DFT results

With r²SCAN+rVV10, we obtain for the ordered W0.8Mo0.2(100) surface [I4/m] (t_film = 10.6 Å) an electronic density of states near the Fermi level (within about 0.2 eV) of 0.649 states/eV per atom. Calculations on Hf5N4 [I4/m] with r²SCAN yield an electronic density of states near the Fermi level (within about 0.2 eV) of 0.411 states/eV per atom. Calculations on TlCoCl3 [P63/mmc] with PBEsol+SOC yield an electronic density of states near the Fermi level (within about 0.2 eV) of 0.846 states/eV per atom, a largest atomic spin magnetic moment of 2.448 μ_B and a magnitude of the largest atomic orbital magnetic moment of 0.251 μ_B. With optB86b-vdW, we obtain for Mg6IrPd2 [P-3m1] an electronic density of states near the Fermi level (within about 0.2 eV) of 0.363 states/eV per atom.